Calculated properties

## gas-phase reaction TaCl4I → TaCl3I + Cl
ωB97M(2)//PBE0-D3(BJ) results
bond dissociation enthalpy at 298 K: 347.4 kJ/mol

## clean (0001) surface of ruthenium, reaction Si(OH)(OtBu)3 → Si(OtBu)3* + OH* (Si(OH)(OtBu)3 = tris(tert-butoxy)(hydroxy)silane), 1.01 nm² cell
r2SCAN+rVV10 results
remark: crowded by its periodic images
Si-O distance at the transition state (a bond that the reaction breaks): 1.75 Å
lower bound on the transition state's imaginary frequency: 92 cm-1

## amorphous indium zinc oxide with an atomic In:Zn ratio of 2:1, O atom (bonded to 3 In and 1 Zn at 2.10 to 2.23 Å), defect-free, quenched sample 2
r2SCAN meta-GGA results
remark: such values missed their lab check; a learned potential made the glass
quadrupole coupling C_Q of ¹⁷O: 3.02 MHz
field-gradient asymmetry η: 0.56

## clean surface of InGaZnO₄ in the amorphous phase, F atom (bonded to Si, and to In of the surface) of intact adsorbed SiF4, coverage 0.86 per nm²
HSE06 ΔSCF on r2SCAN+rVV10 geometries results
remark: not checked against measurements; one small patch, and a learned potential made the glass
core-level F 1s binding-energy shift (relative to F bonded to Si in gaseous SiF4): -3.15 eV

## SiF* → F* + Si* on Ni-terminated δ-Ni₂Si(100) (b < a < c setting)
harmonic transition-state theory on RPBE//rev-vdW-DF2 results
remark: the surface itself rearranges
log10 of the backward rate constant in s⁻¹ (300 °C, per site at unit coverages): 6.0

## amorphous TiO2 with 4.1 OH per nm², reaction O-[C6H11]* + MoCl5 → O-MoCl4* + [C6H11]Cl at a full inhibitor layer of 3-hexyne (bound by hexyne + H* → C6H11*; 2.7 per nm²), 1.46 nm² cell
r2SCAN+rVV10 results
remark: not checked against measurements; one patch of a glass that a learned potential made
reaction energy (from the separated reactants to the adsorbed products): -1.57 eV

## cubic Fe (iron) (space group No. 229), chromium replacing iron at the pure edge (1/2)⟨111⟩ dislocation, Burgers vector 1/2⟨111⟩, line along ⟨112⟩, glide plane (110), one defect per 7.0 Å of line
r2SCAN on RPBE geometries results
remark: this method missed its lab check; relaxed with another moment than this method's; only the best place tried, as it's hardly bound or is repelled; functionals differ widely in iron
binding energy to the dislocation (positive if they attract): 0.04 eV

## V_O in TiN(001)/m-ZrO₂(010)/TiN(001) with 5.5 additional O/nm², 2.0 Å from the electrode's outer plane at interface 2, at a site bonded to 1 Ti + 2 Zr, 9.2×10¹³ per cm²
HSE06 hybrid DFT results
remark: one site in one model; the defect moves or rebonds away from this site; includes a wider rearrangement of the stack; not checked against measurements
formation energy at the electrode's Fermi level (against O2 molecules): 2.65 eV
scavenging energy to move this site's O into the electrode (negative if favourable) (on an inner site of the electrode's N, which is pushed towards the interface or into it): 1.73 eV
scavenging energy to move this site's O into the electrode (negative if favourable) (in a vacancy of N that the electrode already has): -1.81 eV
energy to move this site's O to the nearer interface (negative if favourable): 1.04 eV